Computed values

GGA-PBEsol predicts that the band of the bend of OH bonded to Si (3 modes per cell) at the reacting site after the step O-H* + HfCl4 → O-HfCl3* + HCl on a-SiO2 terminated by OH at an areal density of 4.1 nm⁻² (computational cell 1.5 nm² in area) (remark: such values missed their lab check in r2SCAN+rVV10; one small patch, and a learned potential made the glass; the product may have lower forms) has a harmonic wavenumber (intensity-weighted mean) of 874 cm-1.

r2SCAN+rVV10 gives the band of the bend of SiH bonded to two Cl and Ge (the higher in wavenumber of 2 such; one mode per cell) at the reacting site after the step SiH2Cl2(g) → SiHCl2* + H* (at neighbouring atoms of two dimers in one row (bare Ge and bare Ge)) on clean, 2×1-reconstructed (001) face of silicon (computational cell 2.4 nm² in area) (remark: the product may have lower forms) a harmonic wavenumber of 776 cm-1.

r2SCAN+rVV10 gives the band of the antisymmetric N-H stretch of weakly hydrogen-bonded NH2 bonded to Si (the lower in wavenumber of 2 such; one mode per cell) at the reacting site after the step Mo(CO)6 → Mo(CO)5* + CO on β-Si3N4(0001) with 6.0 NH2 and 6.0 NH per nm² (1.5 nm² cell) (remark: such values missed their lab check in r2SCAN+rVV10; the product may have lower forms) a harmonic wavenumber of 3600 cm-1 and a harmonic wavenumber with D in place of H of 2653 cm-1.